[SevenNet-0 (machine-learned potential)] AlAu2InTi2 (Amm2): shear modulus (VRH average) = 25.69 GPa, VRH-averaged elastic modulus E = 72.67 GPa, mixing enthalpy with respect to P63/mmc TiAuAl and P63/mmc TiAuIn = 14.56 meV/atom, isotropic Poisson ratio (VRH) = 0.414, longitudinal sound velocity vl (polycrystalline) = 4.200 km/s, transverse wave speed cT in a polycrystalline solid = 1.606 km/s
[PBEsol] Ba2CaAl2P4 (C2/m): shear modulus (VRH average) = 31.14 GPa, VRH-averaged elastic modulus E = 77.57 GPa, isotropic Poisson ratio (VRH) = 0.245
[SevenNet-l3i5 (machine-learned potential)] AlVO4 (F-43m): shear modulus (VRH average) = 22.09 GPa, VRH-averaged elastic modulus E = 61.05 GPa, elastic stiffness constant C11 = 104.4 GPa, elastic stiffness constant C12 = 77.13 GPa, elastic stiffness constant C44 = 30.49 GPa, isotropic Poisson ratio (VRH) = 0.382
[r2SCAN] Ba3Nb2O9Sr (P-3m1): shear modulus (VRH average) = 55.89 GPa, VRH-averaged elastic modulus E = 140.9 GPa, elastic stiffness constant C11 = 204.5 GPa, elastic stiffness constant C12 = 71.61 GPa, elastic stiffness constant C13 = 66.97 GPa, elastic stiffness constant C33 = 107.9 GPa
[rVV10] Cl4GeMn (C2/m): shear modulus (VRH average) = 11.33 GPa, VRH-averaged elastic modulus E = 29.38 GPa, maximum local spin moment = 4.482 μB, isotropic Poisson ratio (VRH) = 0.297
[PET-MAD-S 1.6+D3(BJ) (machine-learned potential)] YScIn2N4 (P4mm): shear modulus (VRH average) = 114.6 GPa, VRH-averaged elastic modulus E = 281.5 GPa, elastic stiffness constant C11 = 329.4 GPa, elastic stiffness constant C12 = 65.85 GPa, elastic stiffness constant C13 = 116.1 GPa, elastic stiffness constant C33 = 298.8 GPa
[PET-MAD-S 1.6 (machine-learned potential)] AgBi4Pd8Y3 (I4/mmm): shear modulus (VRH average) = 20.19 GPa, VRH-averaged elastic modulus E = 56.44 GPa, maximum zone-centre phonon frequency ω_max of the modelled cell = 186.8 cm⁻¹, mixing enthalpy with respect to P4/mmm YPd2Bi and P4/mmm AgPd2Bi = 10.35 meV/atom, isotropic Poisson ratio (VRH) = 0.398, longitudinal sound velocity vl (polycrystalline) = 3.367 km/s
[PET-OMat-S (machine-learned potential)] CGe4SiSn2 (Pm): shear modulus (VRH average) = 33.37 GPa, VRH-averaged elastic modulus E = 84.58 GPa, maximum zone-centre phonon frequency ω_max of the modelled cell = 598.6 cm⁻¹, mixing enthalpy with respect to Pm Sn2Ge5C and Pm Sn2Si5C = -13.45 meV/atom, isotropic Poisson ratio (VRH) = 0.267, empirical-model Hv = 5.039 GPa
[PBEsol] spinel germanium(IV) nitride: shear modulus (VRH average) = 168.2 GPa, VRH-averaged elastic modulus E = 407.4 GPa, elastic stiffness constant C11 = 380.1 GPa, elastic stiffness constant C12 = 162.4 GPa, elastic stiffness constant C44 = 225.2 GPa, isotropic Poisson ratio (VRH) = 0.211 [measured: shear modulus 141 GPa (γ, spinel, nanoindentation)]
[PET-OMat-S+D3(BJ) (machine-learned potential)] AuCuIn2Te4 (I-4): shear modulus (VRH average) = 14.70 GPa, VRH-averaged elastic modulus E = 40.09 GPa, elastic stiffness constant C11 = 60.12 GPa, elastic stiffness constant C12 = 43.39 GPa, elastic stiffness constant C13 = 43.48 GPa, elastic stiffness constant C33 = 60.70 GPa
[EAM (force field)] Ta4W5 (P-3m1): shear modulus (VRH average) = 109.9 GPa, VRH-averaged elastic modulus E = 287.3 GPa, elastic stiffness constant C11 = 405.7 GPa, elastic stiffness constant C12 = 178.6 GPa, elastic stiffness constant C13 = 165.0 GPa, elastic stiffness constant C33 = 409.4 GPa
[PBEsol] Cd3MgS4 (P-43m): shear modulus (VRH average) = 17.54 GPa, VRH-averaged elastic modulus E = 48.00 GPa, mixing enthalpy with respect to F-43m CdS and F-43m MgS = 0.464 meV/atom, isotropic Poisson ratio (VRH) = 0.368, longitudinal sound velocity vl (polycrystalline) = 4.475 km/s, transverse wave speed cT in a polycrystalline solid = 2.043 km/s
[rVV10] Hf2PtS4Se2 (P3m1): shear modulus (VRH average) = 25.58 GPa, VRH-averaged elastic modulus E = 63.61 GPa, elastic stiffness constant C11 = 137.2 GPa, elastic stiffness constant C12 = 32.37 GPa
[MACE-MPA-0 (machine-learned potential)] Mn2Ni4Zn3 (C2/m): shear modulus (VRH average) = 56.51 GPa, VRH-averaged elastic modulus E = 149.8 GPa, isotropic Poisson ratio (VRH) = 0.325, longitudinal sound velocity vl (polycrystalline) = 5.192 km/s, transverse wave speed cT in a polycrystalline solid = 2.643 km/s, Debye temperature from elastic constants = 381.6 K
[PET-OMat-S (machine-learned potential)] Ga4Ni8VZr3 (Pm-3m): shear modulus (VRH average) = 44.04 GPa, VRH-averaged elastic modulus E = 120.9 GPa, maximum zone-centre phonon frequency ω_max of the modelled cell = 254.3 cm⁻¹, mixing enthalpy with respect to Fm-3m VNi2Ga and Fm-3m ZrNi2Ga = -14.62 meV/atom, isotropic Poisson ratio (VRH) = 0.373, longitudinal sound velocity vl (polycrystalline) = 5.171 km/s
[PET-OMat-S (machine-learned potential)] AuLiS2 (C2/m): shear modulus (VRH average) = 14.50 GPa, VRH-averaged elastic modulus E = 38.47 GPa, isotropic Poisson ratio (VRH) = 0.326
[PET-OMAD-S (machine-learned potential)] AlMg2Pt (P63/mmc): shear modulus (VRH average) = 47.27 GPa, VRH-averaged elastic modulus E = 120.9 GPa, elastic stiffness constant C11 = 172.6 GPa, elastic stiffness constant C12 = 84.43 GPa, elastic stiffness constant C13 = 44.30 GPa, elastic stiffness constant C33 = 141.3 GPa
[PBEsol] AlNOZn (Pca21): shear modulus (VRH average) = 75.67 GPa, VRH-averaged elastic modulus E = 197.7 GPa, isotropic Poisson ratio (VRH) = 0.306, longitudinal sound velocity vl (polycrystalline) = 7.663 km/s, transverse wave speed cT in a polycrystalline solid = 4.051 km/s
[EAM (force field)] MoFe2Pt3 (P4/mmm): shear modulus (VRH average) = 49.65 GPa, VRH-averaged elastic modulus E = 137.7 GPa, elastic stiffness constant C11 = 322.7 GPa, elastic stiffness constant C12 = 131.4 GPa, elastic stiffness constant C13 = 185.1 GPa, elastic stiffness constant C33 = 204.4 GPa
[SevenNet-l3i5 (machine-learned potential)] In3RhSn2Sr3 (P-62m): shear modulus (VRH average) = 11.95 GPa, VRH-averaged elastic modulus E = 32.28 GPa, elastic stiffness constant C11 = 42.93 GPa, elastic stiffness constant C12 = 28.06 GPa, elastic stiffness constant C13 = 32.24 GPa, elastic stiffness constant C33 = 62.61 GPa
[MACE-MPA-0 (machine-learned potential)] Ag8Ga2Sb (C2/m): shear modulus (VRH average) = 15.51 GPa, VRH-averaged elastic modulus E = 43.29 GPa, maximum zone-centre phonon frequency ω_max of the modelled cell = 135.4 cm⁻¹, isotropic Poisson ratio (VRH) = 0.396, longitudinal sound velocity vl (polycrystalline) = 3.127 km/s, transverse wave speed cT in a polycrystalline solid = 1.300 km/s
[SevenNet-l3i5 (machine-learned potential)] BaO6PbZr2 (R3): shear modulus (VRH average) = 29.72 GPa, VRH-averaged elastic modulus E = 77.67 GPa, maximum zone-centre phonon frequency ω_max of the modelled cell = 624.8 cm⁻¹, mixing enthalpy with respect to R-3 PbZrO3 and R-3 BaZrO3 = -0.329 meV/atom, isotropic Poisson ratio (VRH) = 0.307, longitudinal sound velocity vl (polycrystalline) = 4.143 km/s
[SevenNet-0 (machine-learned potential)] Hf6MnZn5 (Immm): shear modulus (VRH average) = 13.15 GPa, VRH-averaged elastic modulus E = 38.04 GPa, maximum zone-centre phonon frequency ω_max of the modelled cell = 157.4 cm⁻¹, isotropic Poisson ratio (VRH) = 0.447, longitudinal sound velocity vl (polycrystalline) = 3.462 km/s, transverse wave speed cT in a polycrystalline solid = 1.077 km/s
[MACE-MPA-0 (machine-learned potential)] FeZn2 (I41/amd): shear modulus (VRH average) = 46.29 GPa, VRH-averaged elastic modulus E = 122.0 GPa, elastic stiffness constant C11 = 146.2 GPa, elastic stiffness constant C12 = 92.12 GPa, elastic stiffness constant C13 = 98.60 GPa, elastic stiffness constant C33 = 137.2 GPa